Simulation summary

rhombohedral DyMg5CuAg3 (R3m) by a learned potential, Reuss's bound at 300 K, on a structure that the potential relaxed and DFT didn't → MLIP-predicted bulk modulus (Reuss average) at 300 K 54.7 GPa
Cu4AsP (P4/mmm) by a learned potential, Reuss's bound at 300 K, on a structure that the potential relaxed and DFT didn't → MLIP-predicted bulk modulus (Reuss average) at 300 K 115.1 GPa
CaHo3C (Pm-3m) by PET-OMat, Reuss's bound at 300 K (on a structure that the potential relaxed and DFT didn't) → MLIP-predicted bulk modulus (Reuss average) at 300 K 51 GPa
hexagonal Zr3Ta2Ir3S (P6_3/mcm) by a learned potential, Reuss's bound at 300 K, on a structure that the potential relaxed and DFT didn't → MLIP-predicted bulk modulus (Reuss average) at 300 K 204.9 GPa
trigonal BaCu2S2 (P-3m1) by a learned potential, Reuss's bound at 300 K, on a structure that the potential relaxed and DFT didn't → MLIP-predicted bulk modulus (Reuss average) at 300 K 61.1 GPa
Ho3MgC (Pm-3m) by PET-OMat, Reuss's bound at 300 K (on a structure that the potential relaxed and DFT didn't) → MLIP-predicted bulk modulus (Reuss average) at 300 K 63 GPa
tetragonal HoPd7Ge2 (I4/mmm) by a learned potential, Reuss's bound at 300 K, on a structure that the potential relaxed and DFT didn't → MLIP-predicted bulk modulus (Reuss average) at 300 K 148.6 GPa
hexagonal Zr5Pb3P (P6_3/mcm) by a learned potential, Reuss's bound at 300 K, on a structure that the potential relaxed and DFT didn't → MLIP-predicted bulk modulus (Reuss average) at 300 K 109.3 GPa